First-principles data

[transition-state theory on optB88-vdW//r²SCAN+rVV10] AlN(0001), with NH2 on three in four of the top Al atoms and NH3 on the rest, reaction N-H* + MoO2Cl2 → N-MoO2Cl* + HCl, 1.00 nm² cell, gas at 10 Pa (remark: r2SCAN+rVV10 missed its lab check on sticking probabilities; a higher saddle may lie on the way; a lower path may exist; other bonds change too; the polar slab has an unscreened field; the saddle may be that of another motion): log10 of the reaction probability per collision (250 °C) = -6.0
[DFT (r2SCAN)] Ru (space group P6_3/mmc), Li substituting for Ru at the (10-12) coherent twin boundary (remark: not checked against measurements; the reference site may not be converged): segregation energy (on the tighter site in the fault plane, negative if bound) = -0.569 eV
[r²SCAN + T-matrix and Boltzmann transport] ZnInGaO4 (space group R3m), Hf on Ga's site, ordered model, charge +1, no free-carrier scattering, 1e20 defects/cm³ (remark: this method missed its lab check on dopants that give free carriers; the defect's scattering is probably a little low; the real, disordered material conducts heat much less well): mean phonon-defect scattering rate from the force-constant change alone (0.5 THz) = 0.0038 ns⁻¹, mean phonon-defect scattering rate from the force-constant change alone (1 THz) = 0.060 ns⁻¹, mean phonon-defect scattering rate from the force-constant change alone (1.5 THz) = 0.32 ns⁻¹, mean phonon-defect scattering rate from the force-constant change alone (2 THz) = 1.1 ns⁻¹, mean phonon-defect scattering rate from the force-constant change alone (3 THz) = 35 ns⁻¹, mean phonon-defect scattering rate from the force-constant change alone (4 THz) = 24 ns⁻¹
[hybrid DFT (HSE06)] O vacancy with 2 added H atoms near the amorphous HfO2/amorphous InGaZnO4 interface, 0.0 Å deep in a-HfO2, measured from interface 1 (remark: one site in one model; the passivant doesn't stay bonded at the defect; its depth differs with its charge): net spin moment (charge state +4) = 0.00 μB
[DFT (r2SCAN)] RhAl (space group Pm-3m), unsupported (100) film with a thickness of 3.13 nm, made, 21-atomic-layer slab, Al termination on both surfaces, 300 K, current ∥ [010], atomic-sphere projection (remark: magnetic here, unlike the bulk, perhaps spuriously): share of the ballistic conductance (layer 1 from the top, Al) = 2.8 %, share of the ballistic conductance (layer 2 from the top, Rh) = 13.5 %, share of the ballistic conductance (layer 3 from the top, Al) = 0.7 %, share of the ballistic conductance (layer 4 from the top, Rh) = 7.9 %, share of the ballistic conductance (layer 5 from the top, Al) = 0.6 %, share of the ballistic conductance (layer 6 from the top, Rh) = 7.8 %
[r²SCAN+rVV10] clean (100)-oriented TiN surface, reaction MoCp2H2 → MoH2(C5H5)* + C5H5* (MoCp2H2 = bis(cyclopentadienyl)dihydridomolybdenum) at a full inhibitor layer of aniline (bound by aniline → C6H6N* + ½ H2; 4.5 per nm²), in-plane cell area 1.78 nm² (remark: not checked against measurements; from a constrained structure, not a true saddle; its electronic state is in doubt; the inhibitors move aside, over an unknown barrier): activation barrier (from the adsorbed state) = 4.53 eV
[rev-vdW-DF2] bare anatase TiO2(101), ordered monolayer of the carboxylic acid C13H10O2 (R-COOH → RCOO* + H*, R = biphenyl-4-yl, H* on a surface anion), 3.45 molecules per nm², 2 per cell (remark: this kind of calculation missed its lab check; protons moved, so the layer isn't quite the equation's product): monolayer thickness (from the uncoated surface's top atom to the molecules', not counting H) = 8.8 Å
[transition-state theory on PBE0-D3(BJ)] gas-phase reaction Ta(OEt)5 + H2 → TaH(OEt)4 + EtOH (remark: not checked against measurements; the saddle lies below the separated products): log10 of the rate per molecule in s⁻¹ under 100 Pa of the co-reactant (200 °C) = -7.9, log10 of the rate per molecule in s⁻¹ under 100 Pa of the co-reactant (300 °C) = -5.9, log10 of the rate per molecule in s⁻¹ under 100 Pa of the co-reactant (400 °C) = -4.5
[RPBE//r²SCAN+rVV10] Si(100)-(2×1), with one H on each dimer atom, etch step (*Si)2(*SiH)Si(OH) + HF(g) → (*Si)(*SiH)SiF(OH) + *SiH (HF breaking the Si-Si back bond), 1.18 nm² cell (remark: not checked against measurements): adsorption energy before reaction (negative if bound) = -0.19 eV, reaction energy (from the separated reactants to the product) = -0.28 eV
[ωB97X-D3(BJ)] gaseous BCl2(NH2), name: aminodichloroborane: Hirshfeld charge on the B atom = 0.17 e, Hirshfeld charge on each Cl atom = -0.10 e, Hirshfeld charge on the amido ligand = 0.02 e
[transition-state theory on optB88-vdW//r²SCAN+rVV10] bare W(110), reaction MoOCl4 → MoOCl3* + Cl* at a full inhibitor layer of acetic acid (bound by AcOH → C2H3O2* + ½ H2; 7.4 per nm²), less one molecule per cell,, 1.48 nm² cell, gas at 10 Pa (remark: not checked against measurements; each molecule is taken to wait as the bound ion; the adsorbed precursor is ionized, so this holds only at about one per cell; the inhibitors move aside, over an unknown barrier; the top may be a constrained point on the way into the layer; with estimated vibrations): Arrhenius activation energy of the reaction from the adsorbed state (400 °C) = 1.61 eV, log10 of the rate constant of the reaction from the adsorbed state in s⁻¹ (400 °C) = -0.2, log10 of the forward rate per site in s⁻¹, ignoring the reverse reaction (400 °C) = -0.2
[LAK on r²SCAN geometries] amorphous indium gallium zinc oxide with an atomic ratio of In:Ga:Zn = 2:1:3, In atom (bonded to 6 O; to 5 O without the defect; 3.84 Å from the defect) at interstitial H (charge -1; as H on metal; nearest metals Zn at 1.6 Å, Zn at 1.7 Å, In at 2.9 Å, In at 3.1 Å and Zn at 3.3 Å) (remark: such values missed their lab check, which had only other elements; a learned potential made the glass; usually not the lowest form at this charge): quadrupole coupling C_Q of ¹¹⁵In = 163 MHz
[DFT (r2SCAN)] excess Bi atom dissolved in fluorosilicate glass (SiOF) at 7% F, q = 0, ensemble mean over amorphous models, lowest-energy site in each (remark: this method missed its lab check; the glass is a bond-switching model): distance from Bi to its nearest atom = 3.21 Å
[PBEsol ΔSCF on r²SCAN+rVV10 geometries] amorphous HfO2 surface with OH at an areal density of 6.7 nm⁻², surface Hf atom (bonded to 6 O, and to O of the adsorbate; 3.3 Å below the adsorbate-free surface's top heavy atom) beside intact adsorbed CF3COOH, θ = 0.84 nm⁻² (remark: its lab check passed, but had no case like this; one small patch, and a learned potential made the glass; at best metastable, as a reacted form is lower; a bond of the surface opens; less sure for a transition metal in a compound): core-level Hf 4f7/2 binding-energy shift (relative to the substrate's own line) = 0.14 eV
[CCSD(T)//ωB97X-D3(BJ)] CHClBr⁺ + Br + 2e⁻ channel in electron ionization of gaseous CHClBr2: thermochemical threshold energy at 0 K = 10.67 eV
[r²SCAN molecular dynamics] bare Pt(111) surface, one impact of a neutral 14.3 eV Xe atom, incident angle 45° (0° = normal), undeflected path 1.17 Å from one Pt and 1.94 Å from a second, both in the top layer, sample at 0 K, depths referenced to the topmost host atom, negative outward (remark: one trajectory, not a mean): kinetic energy of the slab (at 314 fs) = 2.44 eV
[ωB97X-D3(BJ)] gaseous CClI⁻, doublet, anion of: chloroiodomethylene: C-Cl distance = 1.823 Å, C-I distance = 2.267 Å, Cl-C-I angle = 105 degrees
[ωB97M-V//ωB97X-D3(BJ)] the gas-phase dissociation SiMe(OSiH3)⁻ → Si(OSiH3)⁻ + CH3 (remark: not checked against measurements): dissociation energy at 0 K = 2.83 eV
[DFT-PBEsol] Hf-substituted wurtzite AlN (cation-site fraction 12.5%) with compensating cation vacancies (cation-site fraction 4.17%), zero stress, single Al40Hf6N48 SQS, monodomain state (remark: the same calculation in r2SCAN+rVV10 missed its lab check): piezoelectric constant d33 = 16.1 pm/V, piezoelectric constant d31 = -5.4 pm/V, piezoelectric constant d15 = -2.6 pm/V, piezoelectric constant d33,f of a clamped film (along c) = 10.97 pm/V
[scalar-relativistic MP2] neutral Fe atom interacting with a neutral Ge atom in vacuum, lowest state found, head-on (180° c.m. scattering), c.m. energies (remark: not checked against measurements): distance of closest approach (at 1 eV) = 1.806 Å, distance of closest approach (at 100 eV) = 0.994 Å, distance of closest approach (at 300 eV) = 0.772 Å
[transition-state theory on HSE06-D3(BJ)//r²SCAN+rVV10] a-Al2O3 slab with 7.2 surface OH per nm², reaction [C8H17S]* + Mo(CO)6 → [C8H17S]Mo(CO)5* + CO at a full inhibitor layer of 1-octanethiol (bound by OctSH + OH* → C8H17S* + H2O; 4.5 per nm²), less one molecule per cell,, A = 1.11 nm², P = 10 Pa (remark: not checked against measurements; an unconfirmed saddle; one patch of a glass that a learned potential made; the slab has a lower form; with estimated vibrations): log10 of the net rate per site in s⁻¹, ignoring competing reactions (150 °C) = -27.9, log10 of the net rate per site in s⁻¹, ignoring competing reactions (250 °C) = -22.7, log10 of the net rate per site in s⁻¹, ignoring competing reactions (350 °C) = -19.0
[HSE06 ΔSCF on r²SCAN geometries] quartz (SiO2) (space group P3_221), H–O complex (H_i–O_i), charge -1, atom: O with 1 H at 0.96 Å and 1 Si at 1.68 Å, part of the defect (remark: such values missed their lab check): core-level O 1s binding-energy shift (relative to the perfect crystal) = -2.08 eV
[B2GP-PLYP-D3(BJ)//ωB97X-D3(BJ)] gas-phase ion-pair formation e⁻ + HfF4(PMe3) → HfF3(PMe3)⁺ + F⁻ + e⁻ (remark: not checked against measurements): thermochemical threshold energy at 0 K = 8.87 eV
[rev-vdW-DF2] Hf in place of one Cu atom 2.1 Å below the Cu(111) surface: height of Hf above the clean surface's top atoms = -1.86 Å, displacement of Hf from the lattice site = 0.20 Å, distance from Hf to the nearest Cu = 2.60 Å, Bader charge of Hf = 1.38 e, largest displacement of a host atom = 0.27 Å